Calculated properties

amorphous InGaZnO₄ with a low mass density of 5.53 g cm⁻³, O atom (bonded to 1 In, 1 Ga and 1 Zn; 2.79 Å from the defect) at an O vacancy holding one H (charge +1; as H on metal; the missing O was bonded to 3 In and 1 Ga; nearest metals Ga at 1.9 Å, In at 2.2 Å, In at 2.4 Å, In at 2.6 Å and Zn at 3.3 Å) by r2SCAN (remark: not checked against measurements; a learned potential made the glass; includes a lasting rearrangement of the glass; without the cell's charged background, about 0.2 eV higher per unit of positive charge; with the core hole its sign may differ) → initial-state contribution to the O 1s binding energy shift from the average over O atoms in the defect-free film -0.46 eV, O 1s binding energy shift in the initial-state approximation, relative to the same atom without the defect 0.08 eV